hydroxylated α-Al2O3(0001), with 15.3 bridging OH per nm², band of the O-H stretch of weakly hydrogen-bonded OH bonded to two Al (the higher in wavenumber of 2 such; one mode per cell) at the reacting site after the step O-SiMe3* + Al2Me6 → O-Al2Me5* + SiMe4 (earlier: SiMe3(NMe2) binds at O-H and loses NMe2 as HNMe2), 1.4 nm² cell
functional: rev-vdW-DF2
remark: such values missed their lab check in r2SCAN+rVV10; the product may have lower forms
harmonic normal-mode frequency: 3728 1/cm

Ti(N(CH3)2)3Cp adsorbed on Si-terminated C54-TiSi2(111) precovered with 17.6 Ti per nm², surface cell area 1.82 nm²
functional: r2SCAN+rVV10//rev-vdW-DF2
remark: the same calculation in rev-vdW-DF2 missed its lab check on clean surfaces
formation energy referenced to the free CpTi(N(CH3)2)3 molecule: -3.77 eV

Ge(100)-(2×1) with OH-Ge-Ge-H dimers, all oriented the same way along the row, reaction O-H* + Si2Cl6 → O-Si(SiCl3)Cl2* + HCl (first ligand exchange; SiCl3 = trichlorosilyl), 1.28 nm² surface cell
functional: RPBE//r2SCAN+rVV10
remark: r2SCAN+rVV10 missed its lab check on barriers; a barrierless path may exist; a lower path may exist
kinetic barrier, largest minimum-to-TS energy rise: 0.48 eV
apparent barrier referenced to separated reactants: 1.14 eV
barrier of the reverse reaction, largest rise from a local minimum to a saddle point: 0.66 eV
overall kinetic barrier for reaction and desorption (largest cumulative climb between any state and a later one): 1.14 eV

Si vacancy near the interface of coherently strained Ge on Si(001), 0.7 Å into the Si from interface 1, at a site bonded to 2 Ge + 2 Si, Fermi level at the VBM of Ge, against Si
functional: HISS
remark: one site in one model; a nearby site is lower; a lower state of another sort isn't counted; not checked against measurements
ΔE_f, charge state 0: 4.04 eV
ΔE_f, charge state -1: 3.99 eV
ΔE_f, charge state -2: 4.35 eV

NbOI2-type HfOI2 monolayer, energy-minimized from a polar starting model
functional: r2SCAN+rVV10
remark: not checked against measurements; it has no polar well
distance between the top and bottom atomic planes: 4.15 angstrom

Ga vacancy near the SiO2/GaN interface, polar faces, 3.3 Å deep into the GaN at interface 1 (Ga-face (0001) GaN vs SiO2), site with 4 N neighbours, Fermi energy at the GaN VBM, α-Ga as the Ga reservoir
functional: HSE
remark: one site in one model; not converged with the cell's size; a hybrid's energy for a metal is a doubtful reference; not checked against measurements
ΔE_f, charge state -2: 10.18 eV
ΔE_f, charge state -3: 12.37 eV

single H-for-Ta substitution 4.2 Å under the terminating Si plane of TaSi2(10-12), H at the vacancy edge, cost of creating the vacancy included
functional: r2SCAN+rVV10 on rescaled rev-vdW-DF2 geometries
remark: the same calculation in rev-vdW-DF2 missed its lab check on pure metals
E_f(H_Ta) with μ_H = ½ E(H2, g) and μ_Ta from bulk Ta: 4.28 eV

an adlayer of MoO2 on Mo(111), 1.2 nm² cell
functional: rev-vdW-DF2
Φ at 0.8 adsorbates per nm²: 4.36 eV
q_Bader per adsorbate (average, 0.8 nm⁻²): -1.50 e
Φ at 2.5 adsorbates per nm²: 5.01 eV
q_Bader per adsorbate (average, 2.5 nm⁻²): -1.27 e
Φ at 3.3 adsorbates per nm²: 4.97 eV
q_Bader per adsorbate (average, 3.3 nm⁻²): -1.26 e

clean h-La2O3(0001) surface, F atom (bonded to 2 La of the surface) of reacted SF6 (split into F4S (on La) and 2 × F (on La)), θ = 0.83 nm⁻²
functional: r2SCAN+rVV10
remark: other products may be lower
F–La(surf) bond length: 2.49 angstrom
vertical position with respect to the top non-H surface atom prior to adsorption: 0.8 angstrom

InAl3As4 (P-43m, cubic), B_In center, alloy with ordered site occupancies, growth conditions best suited to forming the defect, μ_B − μ_B(elemental) = -0.24 eV, μ_In − μ_In(elemental) = -0.78 eV
functional: r2SCAN with HSE06 band edges
remark: not checked against measurements
defect formation energy at the valence band maximum (q = 0): 1.23 eV
defect formation energy at mid-gap: 1.23 eV

amorphous-phase Hf2Si2O5N2, one H2O molecule, at the bottleneck of one simulation cell, centered 1.69 Å from the nearest atom of the unperturbed glass, shortest guest–host contact H···O 1.40 Å
functional: transition-state theory on r2SCAN+rVV10
remark: not checked against measurements; a learned potential made the glass; bonds of the glass change; for the intact gas, which may also react with the glass; the gas reacts beyond the saddle; a lower path may be missing; uncertain by an order of magnitude or more; a real film may be far more permeable
decadic logarithm of the gas permeability coefficient in mol·m⁻¹·s⁻¹·Pa⁻¹ for that cell at infinite dilution and 200 °C: -46.3
decadic logarithm of the gas permeability coefficient in mol·m⁻¹·s⁻¹·Pa⁻¹ for that cell at infinite dilution and 400 °C: -37.5
decadic logarithm of the gas permeability coefficient in mol·m⁻¹·s⁻¹·Pa⁻¹ for that cell at infinite dilution and 900 °C: -28.6

interstitial O near the interface of ZrO2/SiO2 on Si(001), 2.4 Å into the amorphous SiO2 from interface 3, the second interface of SiO2 with ZrO2, bonded to 2 Si at charge 0, bonded to 2 Si at charge -2
functional: TASK
remark: one site in one model; the defect moves or rebonds away from this site; not converged with the cell's size; the same calculation in HSE06 missed its lab check
U_eff = E(q+1) + E(q−1) − 2E(q) at q = -1: -0.22 eV